Simulation summary

## monoclinic HfO2 in P21/c, Y on Hf's site next to interstitial Li
PBE0 results
pair binding energy for (Y_Hf–Liᵢ)• from Y_Hf× + Liᵢ• (energy released on pairing): 0.12 eV
pair binding energy for (Y_Hf–Liᵢ)× from Y_Hf′ + Liᵢ• (energy released on pairing): 0.30 eV